DFT results

α-aluminum(III) oxide, complex formed by a N-for-O substitution and a C-for-O substitution by HSE06 (remark: C_O–N_O(+5) may not be converged) -> total magnetization for charge state q = +5 0 Bohr magnetons
baddeleyite-type hafnium(IV) oxide, complex formed by a W-for-Hf substitution and a Sr-for-Hf substitution by HSE06 -> total magnetization for charge state q = 0 0 Bohr magnetons, total magnetization for charge state q = -1 1 Bohr magnetons, total magnetization for charge state q = -2 2 Bohr magnetons
monoclinic ZrO2 [P21/c], C on O's site next to Mg on Zr's site by HSE06 -> total magnetization for charge state q = +4 0 Bohr magnetons, total magnetization for charge state q = +2 0 Bohr magnetons, total magnetization for charge state q = 0 2 Bohr magnetons, total magnetization for charge state q = -2 0 Bohr magnetons, total magnetization for charge state q = -4 0 Bohr magnetons
GaN (gallium mononitride), complex formed by a Li interstitial and an Al-for-Ga substitution by HSE06 -> total magnetization for charge state q = +1 0 Bohr magnetons
beta-Ga2O3 [C2/m], Be on Ga's site next to a vacancy of O by HSE06 -> total magnetization for charge state q = +1 0 Bohr magnetons, total magnetization for charge state q = -1 0 Bohr magnetons
3C-carborundum, complex formed by a Si vacancy and a N-for-C substitution by HSE06 -> total magnetization for charge state q = +1 0 Bohr magnetons, total magnetization for charge state q = 0 1 Bohr magnetons, total magnetization for charge state q = -1 2 Bohr magnetons
Si (elemental silicon), complex formed by a Si self-interstitial and substitutional Sb by HSE06 (remark: the host may rearrange around Sb_Si–Si_i(-1)) -> total magnetization for charge state q = -1 0 Bohr magnetons
α-quartz SiO2 [P3221], As on Si's site next to N on O's site by HSE06 (remark: the host may rearrange around As_Si–N_O(-2)) -> total magnetization for charge state q = -2 0 Bohr magnetons
HfZrO4 (hafnium zirconate) [Pc, #7], complex formed by a Ta-for-Hf substitution and a Sc-for-Hf substitution, an ordered alloy by HSE06 (remark: some electrons of Sc_Hf–Ta_Hf(-4) may be the host's own) -> total magnetization for charge state q = -4 0 Bohr magnetons